Computed values

Calculations on a Ga atom (bonded to 4 O; 3.10 Å from the defect) at interstitial H (charge -1; as a hydroxyl; nearest metals In at 2.6 Å, Ga at 2.6 Å, Ga at 3.1 Å, In at 3.3 Å and Ga at 3.4 Å) in low-density a-InGaZnO4 model with ρ = 5.53 g·cm⁻³ with HSE06 on r2SCAN geometries (remark: such values missed their lab check; a learned potential made the glass; metals trap two of the electrons, and in HSE06 such forms are almost never as stable as charge +1) yield a C_Q(⁷¹Ga) of 25.9 MHz.
Calculations on the etch step (*O)2Si(CH3)2 + HF(g) + HF(g) → (*O)2SiF(CH3) + CH4(g) + HF(g) (HF replacing CH3, with a second HF as the proton's relay) on non-crystalline SiO2 carrying 4.1 Si-CH3 moieties per nm² (cleavage of the 1.85 Å bond of the Si initially coordinated by O at 1.64 and 1.65 Å and C at 1.84 and 1.85 Å, cell area 1.45 nm²) with HSE06-D3(BJ)//r2SCAN+rVV10 with a CCSD(T) cluster correction (remark: not checked against measurements; may include the release of crowding strain; one patch of a glass that a learned potential made; one site of one small amorphous model) yield a ΣE(isolated products) − ΣE(isolated reactants) of -1.62 eV and a ΔE_rxn from isolated reactants to adsorbed products (before desorption) of -2.11 eV.
With DFT-r2SCAN, we obtain for decohesion at a (0001) layer of interstitial nitrogen atoms in Ru (space group P63/mmc, #194) (Γ_N = 3.95 nm⁻² (1 per 4 primitive 2D cells), cell charge q = 0, cleaved between atomic planes spaced by 2.13 Å) a rigid decohesion energy at an opening of 0.25 Å of 0.447 J/m², a rigid decohesion energy at an opening of 0.45 Å of 1.132 J/m², a rigid decohesion energy at an opening of 0.49 Å of 1.278 J/m², a rigid decohesion energy at an opening of 0.65 Å of 1.853 J/m², a rigid decohesion energy at an opening of 0.9 Å of 2.656 J/m² and a rigid decohesion energy at an opening of 1.4 Å of 3.743 J/m².